Calculated properties

DFT-r2SCAN run on beta-SiC, diffusion of the Sb_Si-Vac_Si complex, path: the lowest for long-range travel, charge 0 (remark: a rival form or path lies close; not checked against measurements) finished: E_m(ΔV/V_0 = -1.5%, hydrostatic strain) = 4.817 eV, E_m(ΔV/V_0 = +1.5%, hydrostatic strain) = 4.333 eV, migration energy at +2% biaxial strain in the (001) plane for the most favorable orientation = 3.977 eV, migration energy at -1% strain under uniaxial stress along [110], most favorable orientation = 4.655 eV, migration energy at +1% strain under uniaxial stress along [110], most favorable orientation = 4.510 eV